[rev-vdW-DF2] SiI3OC(CH3)(CHC(CH3)(O)) adsorbed on Ni/Si-terminated NiSi(010) (axes b < a < c) (remark: a lower, chelated state may have been missed): shortest bond from adsorbate C to surface Ni = 2.08 Å, shortest bond from adsorbate C to surface Si = 1.95 Å, shortest bond from adsorbate O to surface Si = 1.67 Å, shortest bond from adsorbate I to surface Ni = 2.69 Å, longest C-C bond length within the adsorbate = 1.55 Å, longest C-O bond length within the adsorbate = 1.50 Å